Computed values

isolated neutral F–Ga atom pair, most stable electronic state found, E = 0 for the dissociated atoms by scalar-relativistic ωB97M-V (remark: not checked against measurements) -> interaction energy (0.45 Å apart) 750.2 eV, interaction energy (0.5 Å apart) 545.7 eV, interaction energy (0.6 Å apart) 307.2 eV, interaction energy (0.7 Å apart) 183.3 eV, interaction energy (0.8 Å apart) 112.0 eV, interaction energy (0.9 Å apart) 64.99 eV
wurtzite GaN (P63mc), Ge on N's site, charge +2, spin 3/2, about C3v symmetry, nucleus: Ga with 3 N at 1.90 Å and 1 Ge at 2.39 Å, 2.39 Å from the atom with the most spin, mean of 3 alike by r2SCAN on HSE06 geometries -> quadrupole coupling eQVzz/h of ⁶⁹Ga 50.0 MHz, net spin on the atom (in its Voronoi cell) 0.127 electrons
indium gallium oxide (amorphous, 2 In per 1 Ga), In atom (bonded to 5 O; to 6 O without the defect; 2.45 Å from the defect) at an O vacancy (charge 0; the missing O was bonded to 1 In and 2 Ga; nearest metals Ga at 2.0 Å, In at 2.1 Å, Ga at 2.3 Å, In at 2.4 Å and In at 3.2 Å) by DFT-r2SCAN (remark: such values missed their lab check, which had only other elements; a learned potential made the glass) -> quadrupole coupling C_Q of ¹¹⁵In -218 MHz, field-gradient asymmetry η 0.68
AlSb (#216), Ga_Al at the (111) intrinsic stacking fault, charge state 0 by PBEsol on rescaled r2SCAN geometries (VASP) (remark: not checked against measurements) -> segregation energy (on the site nearest the fault plane, negative if bound) 0.010 eV, segregation energy (on the lowest site near the fault, negative if bound) 0.004 eV
the aqueous cleavage of the Si-As bond of SiH2(OH)-AsH2 (a cluster model of arsenic-doped silicon) by HF, 3 further explicit waters, etchant at 1 mol/L, associative path by PBE0-D3(BJ)/SMD//B3LYP-D4 (remark: this method missed its lab check) -> Gibbs energy barrier at 25 °C (largest rise from the reactants or any minimum reached first) 55.1 kJ/mol, log10 of the Eyring rate per bond in s⁻¹ (25 °C, 1 mol/L of etchant) 3.1
gas-phase reaction Ge(CF3)Cl3 → Ge(CF3)Cl2 + Cl by ωB97M(2)//PBE0-D3(BJ) -> bond dissociation enthalpy at 298 K 385.8 kJ/mol
SiO$_2$ (#152), low-quartz structure, uniaxial strain ⊥ (11$\bar{2}$0), laterally clamped by DFT-r2SCAN -> stiffness of the softest long-wavelength acoustic wave (at 30% tensile strain) 32.6 GPa
Ru(acac)2 → Ru(acac) + acac (all species adsorbed on Ru(10$\bar{1}$1)), acac: acetylacetonate by r2SCAN+rVV10//rev-vdW-DF2 (remark: this method puts whole depositions too far uphill; close to its periodic image, so may depend on the cell's size) -> reaction energy (each species adsorbed separately) -0.68 eV